At the LDA level, CISb in Pmmn, #59 shows a calculated electronic band gap of 1.58 eV. At the MS-PBEl level, Ga2In2B2AsSb5 in Pmm2, #25 shows a calculated electronic band gap of 0.00 eV. At the HSE level, LaY3Hf4O14 in R-3m, #166 (-1% biaxial strain in the (0001) plane) shows a calculated electronic band gap of 5.20 eV. At the MS0 level, In3PbBi in P21/m, #11 shows a calculated electronic band gap of 0.00 eV. According to HSE, Y4SnPTe2 in Imma, #74 (C2/m order with 46% unlike pairs) has a calculated electronic band gap of 0.00 eV. According to HSE, Cr3Te2Se2 in C2/m (spins ferromagnetic) has a calculated electronic band gap of 0.00 eV. According to vdW-DF, Ag3Ga2BiSe6 in C2/m, #12 (on the lattice of Ag3InGa2Se6) has a calculated electronic band gap of 0.00 eV. At the HSE level, SnTa2Se4 in C2/m, #12 shows a calculated electronic band gap of 0.00 eV. At the optB86b-vdW level, InScZnO4 in R3m, #160 (-2% biaxial strain in the (0001) plane) shows a calculated electronic band gap of 1.86 eV. At the r2SCAN+rVV10 level, PICl6 in P-421m, #113 shows a calculated electronic band gap of 2.50 eV. According to evGW@r2SCAN, Ba2LaRuO6 in R-3, #148 (+3% uniaxial strain along [0001]) has a calculated electronic band gap of 2.48 eV. At the HSE level, Ba3MnO4 in R-3c, #167 shows a calculated electronic band gap of 1.61 eV. At the r²SCAN level, TaSiCSn in Pmm2 (on the lattice of PbSiCSn) shows a calculated electronic band gap of 0.00 eV. According to HSE, TiAlMo5 in Fmm2, #42 has a calculated electronic band gap of 0.00 eV. At the HSE level, Mg2Ni2Al in Immm, #71 (+6.75% shear strain between [001] and [100]) shows a calculated electronic band gap of 0.00 eV. According to vdW-DF-C09, Zr2I4BrCl in Pm (at 6 GPa) has a calculated electronic band gap of 0.00 eV. At the HSE level, SbIn3Te6 in P21/m, #11 shows a calculated electronic band gap of 0.90 eV. According to HSE, Ta5C3As2 in R-3m, #166 has a calculated electronic band gap of 0.00 eV. At the rSCAN level, LaAlF6 in Fm-3m, #225 shows a calculated electronic band gap of 7.33 eV. According to GGA-PBEsol, CoGaAl in P42/mmc, #131 (+2% uniaxial strain along [001]) has a calculated electronic band gap of 0.00 eV. At the HSE level, ScRuIn5 in P4/mmm, #123 shows a calculated electronic band gap of 0.00 eV. At the GGA-PBEsol level, Cs2SnF6 in Fm-3m shows a calculated electronic band gap of 5.78 eV. At the TPSS level, Ag7Ge in Fm-3m, #225 (+1% biaxial strain in the (001) plane) shows a calculated electronic band gap of 0.00 eV. According to r2SCANh, Li5BiO5 in C2/m, #12 has a calculated electronic band gap of 3.03 eV. At the HSE level, CdB2O4 in I4/m (-2.4% uniaxial strain along [001]) shows a calculated electronic band gap of 4.25 eV. According to GGA-PBEsol, MnAu9Pt2 in P4/mmm, #123 has a calculated electronic band gap of 0.00 eV. According to sX-LDA, HfPtO4 in Cmmm (started as Cmmm) has a calculated electronic band gap of 2.09 eV. According to HSE, Cs2PoI6 in Fm-3m, #225 (+1.5% biaxial strain in the (110) plane) has a calculated electronic band gap of 2.32 eV. At the revTPSS level, Ag3CuBr8 in R-3m, #166 (at 4 GPa) shows a calculated electronic band gap of 0.00 eV. According to GAM, C5H9I4Hg2NO2 in P1, #1 has a calculated electronic band gap of 2.48 eV. At the HSE06+D3(BJ) level, R-niobium pentoxide shows a calculated electronic band gap of 3.79 eV. As measured, Nb2O5 (U3O8 type) has a band gap of 3.3 eV. At the GGA-PBEsol level, HfSiC2 in R3m (+0.75% uniaxial strain along [0001]) shows a calculated electronic band gap of 0.66 eV.